{"compound": "Mg5Pd2Zn5", "space_group": "Immm, #71", "method": "r2SCAN", "Bader volume averaged over Mg sites [Å3]": 6.9, "Bader volume averaged over Pd sites [Å3]": 28.3, "Bader volume averaged over Zn sites [Å3]": 23.2}
{"compound": "C9H9BrCuN5", "space_group": "P-1", "method": "r²SCAN+rVV10", "Bader volume averaged over Cu sites [Å3]": 13.6, "Bader volume averaged over C sites [Å3]": 9.7, "Bader volume averaged over N sites [Å3]": 12.9, "Bader volume averaged over H sites [Å3]": 6.1, "Bader volume averaged over Br sites [Å3]": 36.2}